At the HSE06 on r2SCAN geometries level, Na in an interstitial site at the C core of the sessile vacancy-type Frank partial in hexagonal SiC (P63mc) (4H polytype, b = 1/4[0001], u = ⟨11-20⟩, stacking-fault plane (0001), lowest-energy core model found, linear defect density 1 per 12.3 Å) (remark: the same calculation in r2SCAN missed its lab check in Si; the clean core has a lower form, which was corrected for; the core shifts or is rebuilt, so it depends on the defects' spacing) shows a binding energy to the dislocation (positive = attractive) at a Fermi level 0.74 eV above the VBM of 4.18 eV and a binding energy to the dislocation (positive = attractive) at a Fermi level 2.27 eV above the VBM of 4.83 eV. At the r2SCAN-D4/SMD//B3LYP-D4 level, the aqueous-phase reaction of HF2⁻ with Ge(GeH3)(OH)2-GeH3 (Ge cluster model) that breaks the Ge-Ge bond (associative pathway, 4 additional explicit waters, etchant concentration 1 mol/L) (remark: this method missed its lab check; the change with temperature is unreliable; ωB97M-V's barriers for Ge and SiGe are far above those from measured etch rates) shows a log₁₀(k_TST/s⁻¹) per bond (80 °C, [etchant] = 1 M) of -4.0.